Calculated properties

At the DFT (r2SCAN) level, hydrogen at an interstitial site neighboring carbon at the oxygen position (H<sub>i</sub>–C<sub>O</sub>) in hafnium zirconate (space group Pc, #7) (on the O sublattice with 2 Hf and 2 Zr neighbours, average bond length 2.19 Å, total magnetization 1 μB for q = -2 and 0 μB for q = -3, in a metastable structure at q = -2) (remark: one charge is never the lowest (negative U); the host also self-traps holes; such barriers missed their lab check, and real ones can be far lower) shows a Marcus barrier for hole capture in charge state -3 of 0.50 eV. At the ωB97M-V/SMD//B3LYP-D4 level, the combined attack of H<sub>3</sub>PO<sub>4</sub>(aq) and H<sub>3</sub>O⁺(aq) that cleaves the Si–N bond in silicon nitride modeled as the cluster SiH(OH)<sub>2</sub>-NHSiH<sub>3</sub> (3 additional explicit water molecules, 1 M preassociated etchant, associative pathway) (remark: this method missed its lab check) shows a relative electronic energy of the pre-reactive complex (separated reactants set to zero) of -57.9 kJ mol⁻¹, an electronic energy change from the isolated reactants to the first TS (silicon–oxygen bond formation and hydrogen transfer) of -44.7 kJ mol⁻¹, an electronic energy change on forming the intermediate adduct from the isolated reactants of -76.9 kJ mol⁻¹, an electronic energy of TS2 (Si-N bond cleavage) relative to the separated reactants of -65.1 kJ mol⁻¹ and a ΔE<sub>elec</sub> of the product complex vs. separated reactants of -124.3 kJ mol⁻¹. At the DFT (r2SCAN) level, interstitial sulfur (S<sub>i</sub>) diffusion in titanium (space group P6<sub>3</sub>/mmc, #194) (highest-energy transition state of 3D migration, S neighboring 6 Ti, host Ti off-site) shows a shortest sulfur-titanium distance of 2.20 Å, a distance from S to the nearest ideal Ti lattice site (vacant) of 1.47 Å and a S hop length of 2.32 Å. According to DFT (r2SCAN), dissolved Sn in iridium(IV) oxide (space group P4<sub>2</sub>/mnm, #136) (rich limits from the elemental reference phases or the onset of spontaneous vacancy formation, neglecting secondary compound phases) (remark: not checked against measurements) has an activation energy for interstitial diffusion at equilibrium under Ir-rich conditions, referenced to the most stable site of 7.18 eV and an activation energy for interstitial diffusion at equilibrium under O-rich conditions, referenced to the most stable site of 10.04 eV. According to LAK on r2SCAN geometries, a Zn atom (bonded to 4 O; 2.40 Å from the defect) at interstitial H (charge +1; as a hydroxyl; nearest metals Zn at 2.4 Å, In at 2.5 Å, Zn at 2.5 Å, In at 2.6 Å and Zn at 3.0 Å) in amorphous ternary oxide containing indium and zinc in a mole ratio of 1 to 3 (remark: such values missed their lab check; a learned potential made the glass) has a ⁶⁷Zn NQCC (C_Q) of -30.0 MHz. According to r2SCAN+rVV10, oxygen at the tellurium position (OTe) in alpha-germanium(II) telluride (space group R3m, #160) has a number of unpaired electrons (q = 0) of 0.0, a number of unpaired electrons (q = -3) of 1, a number of unpaired electrons (q = -4) of 0.0 and an O site-projected magnetic moment inside the PAW augmentation sphere, defect charge -3 of 0.02 μ_B. According to rev-vdW-DF2//r2SCAN+rVV10, the etch step *SnBr + HBr(g) → *SnBr-Br + H (on 1 O) (HBr splitting its H-Br bond; once the site has reacted with 1 HBr) on pristine (110) facet of rutile-phase SnO<sub>2</sub> (cell area 1.29 nm²) (remark: not checked against measurements; a higher saddle may lie on the way; sensitive to the slab's thickness; the saddle covers only a later part of the step) has an E<sub>a</sub> (from the adsorbed state) of 0.25 eV, a TS energy relative to isolated reactants of -0.09 eV and an overall energy barrier (largest rise from any state to a later one) of 0.25 eV. According to r2SCAN+rVV10, the etch step (*Ge)GeH(OH)2 + HCl(g) → *GeH + GeHCl(OH)2(g) (HCl breaking the last Ge-Ge back bond) on H-covered Ge(111) with one adatom bound to each topmost Ge (cell area 1.25 nm²) has a transition-state shift in the cell's outward dipole moment, referenced to the surface before the step of -0.30 e Å, a Hirshfeld charge at the saddle point on the Cl atom taking part in the reaction of -0.24 e, a Hirshfeld charge at the saddle point on the H atom taking part in the reaction of -0.03 e and a Δμ<sub>⊥</sub> per cell (outward positive, post-step minus pre-step surface, any gas product gone) of 0.03 e Å. According to RPBE//rev-vdW-DF2, surface-bound PF<sub>3</sub> on silicon-terminated Mo<sub>5</sub>Si<sub>3</sub>(110) (remark: the same calculation in rev-vdW-DF2 missed its lab check) has an E<sub>ad</sub> (negative = bound) of -0.61 eV and a formation energy w.r.t. HF(g) + PH<sub>3</sub>(g) + H<sub>2</sub>(g) of -1.62 eV. At the DD-RSH-CAM level, titanium at an interstitial site (Ti<sub>i</sub>) in α-tin(II) oxide (remark: an unsure finite-size correction; a lower state may be missing; less sure for a partly filled d or f shell; the host's gap may be too wide; this method missed its lab check) shows a (1+/2+) defect level above the top of the valence band of 0.39 eV. At the DFT (PBEsol) level, polar o-HfO<sub>2</sub> co-doped on the cation sublattice with Ba (6.25%) and Ta (12.5%) (unstressed, disorder represented by a single Hf<sub>26</sub>Ta<sub>4</sub>Ba<sub>2</sub>O<sub>64</sub> quasirandom cell) (remark: not checked against measurements) shows an average ion-clamped dielectric constant ε<sub>∞</sub> of 5.29. According to HSE06 on r2SCAN geometries, an O atom (bonded to 1 In and 3 Zn; 2.92 Å from the defect) at an O vacancy with one H 2.9 Å away (charge -1; as H on metal; the missing O was bonded to 3 In; the metals nearest to the vacant site are In at 1.9 Å, In at 1.9 Å, In at 2.0 Å, Zn at 2.9 Å and Ga at 3.5 Å) in amorphous InGaZnO4 (cooled at 3 K/ps) (remark: such values missed their lab check; a learned potential made the glass; metals trap two of the electrons, and in HSE06 such forms are almost never as stable as charge +1; includes a lasting rearrangement of the glass) has an electric quadrupole coupling constant C_Q of the O-17 nucleus of -2.36 MHz. According to r2SCAN+rVV10, the reaction O-H* + InEt3 → O-InEt2* + C2H6 (first ligand exchange) on hydroxylated α-Al<sub>2</sub>O<sub>3</sub> (0001) with a bridging OH density of 15.3 nm⁻² (cell area 1.37 nm²) (remark: charges from the smooth valence density) has a net charge on the reacting H atom from Bader analysis of the transition state of 0.38 e, a net charge on the reacting In atom from Bader analysis of the transition state of 1.43 e and a net charge on the reacting C atom from Bader analysis of the transition state of -0.28 e. At the HISS level, C_Si + H near the SiO<sub>2</sub>/4H-SiC interface on the (11-20) face (2.3 Å from interface 1, 4H-SiC side) (remark: one site in one model; not checked against measurements) shows a H binding energy at fixed charge state q = 0 (free-atom reference, positive = bound) of 2.07 eV, a H removal energy referenced to the free atom at E<sub>F</sub> = (E<sub>c</sub> + E<sub>v</sub>)/2 of 4H-SiC (positive if bound) of 2.07 eV and a H binding energy E<sub>b</sub> (free-atom reference, positive if bound, E<sub>F</sub> at the 4H-SiC CBM) of 2.58 eV. According to DFT (r2SCAN), a Ga atom (neighbours O at 1.82, 1.97, 2.06 and 2.09 Å; H at 1.57 Å; nearest metal Ga at 3.12 Å; 1.57 Å from the defect) at an O vacancy holding one H (charge -1; as H on metal; the missing O was bonded to 3 Ga; nearest metals Ga at 1.4 Å, Ga at 1.7 Å, Ga at 2.1 Å, Ga at 3.1 Å and Ga at 3.5 Å) in amorphous Ga2O3 (remark: not checked against measurements; a learned potential made the glass; metals trap two of the electrons; without the cell's charged background, about 0.2 eV higher per unit of positive charge; with the core hole its sign may differ) has a Ga 1s BE shift (initial state only) vs. mean Ga BE of the defect-free film of -0.41 eV and an initial-state Ga 1s core-level binding energy shift relative to the same atom in the defect-free structure of -0.13 eV. According to rev-vdW-DF2, the reaction Co(EtCp)2* → Co(cyclo[C(CHCH3)CHCHCHCH])(EtCp)* + H* on Si-terminated CoSi2(111) precovered with 5.4 Cl per nm² (supercell area of 1.49 nm²) (remark: this method missed its lab check on clean surfaces' barriers) has an apparent activation barrier, referenced to the gas-phase reactant of -1.38 eV and a transition-state destabilization relative to the clean surface, both energies referenced to the gas (positive = less stable) of -0.83 eV. At the rev-vdW-DF2 level, the step CH<sub>3</sub>OH* → CH<sub>2</sub>OH* + H* on hfac-precovered Ru(0001) (1.3 hfac/nm²) (1.59 nm² cell, hfac: hexafluoroacetylacetonate) (remark: this method missed its lab check on clean surfaces' barriers) shows a reaction barrier measured from the adsorbed reactant of 0.75 eV and a reverse reaction barrier with respect to separately adsorbed products of 0.92 eV. At the CCSD(T)//ωB97X-D3(BJ) level, the gas-phase dissociative ionization e⁻ + Ta(SH)5 → Ta(SH)4⁺ + SH + 2 e⁻ (remark: not checked against measurements) shows a thermochemical onset at 0 K of 9.40 eV. According to DFT (r2SCAN), iron at the aluminum position (FeAl) in rhombohedral lanthanum aluminum oxide (lowest-energy configuration for each charge state) (remark: rough, as the host's stress is far from linear; the spin is unsure; the supercell may bias an open shell's anisotropy; not checked against measurements) has a lowest principal value of the force dipole tensor at defect charge q = +1, Fermi level at the top of the valence band (positive when it dilates the crystal) of -1.2 eV, a middle eigenvalue of the elastic dipole tensor, charge state +1, E<sub>F</sub> at the valence band maximum (positive for lattice expansion) of 0.4 eV and an elastic dipole tensor, max. principal value (q = +1, E<sub>F</sub> at VBM, > 0 for expansion) of 1.0 eV. According to r2SCAN+rVV10, the reaction OH* + EtOH → OEt* + H2O (surface group's replacement) on hydroxylated monoclinic HfO<sub>2</sub> (-111) with terminal and bridging OH densities of 2.3 and 2.3 nm⁻² respectively (cell area 1.31 nm²) has a newly formed Hf–O bond distance in the final state of 2.17 Å. At the hybrid DFT (HSE06) level, hydrogen at an interstitial site neighboring calcium at the aluminum position (H<sub>i</sub>–Ca<sub>Al</sub>) in aluminium nitride (charge -1, spin 1/2, about Cs symmetry, nucleus: N with 4 Al at 1.90 to 1.94 Å, 2.29 Å from the atom with the most spin) (remark: this charge is never the stable one) shows an isotropic hyperfine parameter A<sub>iso</sub> of ¹⁴N of 10.4 MHz, a ¹⁴N dipolar HFCC A<sub>dip</sub> (A∥ = A<sub>iso</sub> + 2A_dip) of 3.28 MHz, an e²Qq/h (¹⁴N) of 0.13 MHz, an asymmetry parameter η of 0.63, a spin density integrated over the atom's Voronoi cell of 0.059 electrons and a s-projected spin magnetization within the atom's PAW sphere of 0.004 electrons. According to r2SCAN+rVV10, the band of the Si-O stretch of OH bonded to Si (one mode per cell) at the reacting site after the step La-O-H* + Hf(NMe2)4 → La-O-Hf(NMe2)3* + HNMe2 (earlier: LaCp3 binds at O-H and loses Cp as CpH, then H2O replaces the grafted group's Cp with OH, releasing CpH (twice)) on hydroxylated α-cristobalite SiO<sub>2</sub>(101) (single silanols, 4.9 OH/nm²) (1.6 nm² surface cell) (remark: other bonds also changed, which the equation doesn't show; the product may have lower forms) has an average length of the stretching bonds of 1.641 Å, a Cartesian interatomic force constant along the bond of 24.4 eV/Å² and a contribution of the assigned motion to the band of 79 %. At the HSE06 ΔSCF on r2SCAN geometries level, the metal atom (of those within 4 Å) whose 1s level changes most at an O vacancy (charge +2) in amorphous In-Zn oxide (In:Zn = 1:1) (remark: not checked against measurements; a learned potential made the glass; without the cell's charged background, about 0.2 eV higher per unit of positive charge; some sites aren't minima in HSE06; some sites include a lasting rearrangement of the glass) shows an In 3d BE shift vs. the defect-free film's In mean (average of 15 In sites) of 0.33 eV, a lowest In 3d chemical shift from the mean indium binding energy in the defect-free film (15 sites where the atom is indium) of -0.34 eV, a highest In 3d core-level shift among 15 In sites, relative to the mean In 3d binding energy of the defect-free film of 0.66 eV, an average In 3d chemical shift for indium bonded to 4 O (5 sites, relative to the mean indium binding energy in the defect-free film) of 0.45 eV and an average In 3d chemical shift for indium bonded to 5 O (8 sites, relative to the mean indium binding energy in the defect-free film) of 0.34 eV. According to r2SCAN+rVV10, a shorted capacitor of polar (Pca21) Hf0.5Zr0.5O2 (001) on Ti-ended TiN(111) and under Al(111) (8 cation planes thick, ordered alloy, rock-salt TiN and fcc Al strained to fit the film, abrupt single-domain model, polarization counted from cubic fluorite, polarized toward the top interface) (remark: not checked against measurements) has a bulk ⟨Δz⟩ (mean out-of-plane polar cation–anion offset) of 0.29 Å. According to DFT (PBEsol), tetragonal (P42/nmc) Hf<sub>0.25</sub>Zr<sub>0.75</sub>O<sub>2</sub> doped with 3.12 at.% Si (cation basis) (unstressed, disorder represented by a single Zr<sub>24</sub>Hf<sub>7</sub>SiO<sub>64</sub> quasirandom cell) (remark: not checked against measurements) has an average ion-clamped dielectric constant ε<sub>∞</sub> of 5.44. According to DFT (r2SCAN), a Ga atom (bonded to 4 O; 3.96 Å from the defect) at an O vacancy (charge +2; the missing O was bonded to 3 Ga; nearest metals Ga at 2.1 Å, Ga at 2.3 Å, Ga at 2.7 Å, Ga at 2.7 Å and Ga at 3.8 Å) in amorphous ternary oxide containing indium and gallium in a mole ratio of 1 to 5 (remark: such values missed their lab check; a learned potential made the glass) has a nuclear quadrupole coupling constant C_Q of ⁷¹Ga of 31.8 MHz and an electric field gradient asymmetry parameter of 0.10. According to r2SCAN+rVV10 with HSE06 band edges, platinum at an interstitial site (Pt<sub>i</sub>) in wurtzite cadmium(II) sulfide (remark: a lower state may be missing; spin-orbit coupling matters here, and is left out; less sure for a partly filled d or f shell) has a (1+/2+) defect level above the top of the valence band of 0.51 eV, a (1+/2+) defect level below the bottom of the conduction band of 1.72 eV, a (0/1+) defect level above the top of the valence band of 0.86 eV and a (0/1+) defect level below the bottom of the conduction band of 1.36 eV. At the HISS + transition-state theory with r2SCAN prefactors level, interstitial H in amorphous In-Zn oxide (In:Zn = 1:5) (mean over samples) (remark: a learned potential made the glass; the activation energy is too high, to judge by measurements) shows a log10 of the defect diffusion coefficient in cm²/s for charge state +1 at 100 °C of -17.3. At the r2SCAN+rVV10 level, a 5-atom Nb cluster on monolayer MoTe2 (lowest heaped or upright form) shows a d<sub>min</sub>(Nb-Nb) in the cluster of 2.34 Å, a shortest interatomic distance to Te in the surface of 2.74 Å, a cluster net charge from Bader analysis of 1.40 e, a Σm_Hirshfeld over the cluster atoms (spin only) of 0.0 μ_B and an E<sub>adh</sub>, frozen free-cluster reference (positive = bound) of 4.56 eV. At the ωB97X-D3(BJ) level, an intermediate of the gas-phase ligand exchange Ir(Me-amd)(CO)2 + Si2H6 → IrH(CO)2 + CH3NC(CH3)N(CH3)SiH2SiH3 (singlet, whose only reacting bonds are the old Ir-N and the new Ir-H; Me-amd: N,N'-dimethylacetamidinate) shows a d(Ir–N) for the bond broken by the reaction of 2.10 Å, a Mayer bond order (MBO) of the Ir–N bond cleaved during the reaction of 0.84, a d(Si–H) for the bond broken by the reaction of 2.78 Å, a Mayer bond order (MBO) of the Si–H bond cleaved during the reaction of 0.06, a d(Ir–H) for the bond formed by the reaction of 1.60 Å and an Ir-H Mayer bond order (bond formed by the reaction) of 0.85. At the DFT (r2SCAN) level, the aluminum vacancy neighboring oxygen at an interstitial site (V<sub>Al</sub>–O<sub>i</sub>) in Mo<sub>3</sub>Al<sub>8</sub> (space group C2/m, #12) (Al vacancy on Wyckoff 4i, NN Al at 2.65 Å, β = 101°) shows a relaxation volume in a 220-site supercell of 1.4 Å^3, a shortest defect–Al distance of 1.86 Å and a distance from the O defect atom to the center of the vacant site of 2.29 Å. At the TASK level, an O vacancy near the interface of Hf0.5Zr0.5O2/SiO2 on Si(001) (3.6 Å into the amorphous Hf0.5Zr0.5O2 from interface 2, the first interface of SiO2 with Hf0.5Zr0.5O2, at a site bonded to 1 Hf + 3 Zr) (remark: one site in one model; a metastable level in HSE06; a nearby site is lower; a lower state of another sort isn't counted; the same calculation in HSE06 missed its lab check) shows an energy of the +1/0 charge transition level above the valence-band maximum of silicon of 0.44 eV.